First-principles data

Crystal	Case	Method	Remark	Core-level Ni 2p3/2 binding-energy shift (relative to the substrate's own line) [eV]
pristine (010) facet of Pnma NiSi (smallest lattice constant b)	surface Ni atom (bonded to 4 Si, and to Si of the adsorbate; level with the adsorbate-free surface's top heavy atom) beside reacted Si2Cl6 (split into Cl4Si2 (on Ni and Si) and 2 × Cl (on Si)), coverage 0.89 × 10¹⁴ cm⁻²	PBEsol ΔSCF on r2SCAN+rVV10 geometries	its lab check passed, but had no case like this; the thin slab distorts; the surface is metastable, as it has a lower form; other products may be lower	-0.04